First-principles data

compound & symmetry & theory & result \\
\hline
trigonal Ta3VGe2C2 & P3m1 & r2SCAN meta-GGA & elastic constant (C11) 309 GPa; elastic constant (C12) 154 GPa; elastic constant (C13) 170 GPa; elastic constant (C33) 320 GPa; elastic constant (C44) 181 GPa; elastic constant (C14) 7.2 GPa \\
monoclinic MoCrAs4 & Cm & r2SCAN meta-GGA & volume 16.8 Å³/atom \\
triclinic K2PS5 & P-1 & r²SCAN+rVV10 shifted to the HSE06 gap & refractive index at 589 nm (at 37° from b) 2.03; refractive index at 589 nm (at 28° from a) 2.12; refractive index at 589 nm (at 15° from c) 2.33 \\
C15H15IN2O4 & Cc & r²SCAN+rVV10 & field gradient Vzz (I) 108 ×10²¹ V/m²; field gradient's asymmetry (I) 0.05; quadrupole coupling size (I) 1797 MHz; highest NQR line (I) 539 MHz \\